We ran DFT (PBEsol) on GeSi5C6 in P3m1 and found that its volume is 10.6 Å³ per atom.

We ran DFT (PBE) on RbKNiAs2 in Cmcm and found that its volume is 29.0 Å³ per atom.

We ran PET-OMat-S (machine-learned potential) on ordered Zr0.25Ti1.75N in Cm (-1% biaxial strain in the (001) plane) and found that its volume is 12.8 Å³ per atom.

We ran PET-OMat-S+D3(BJ) (machine-learned potential) on Sn5Ge6Si3 in R3m (-1.5% biaxial strain in the (0001) plane) and found that its volume is 25.9 Å³ per atom.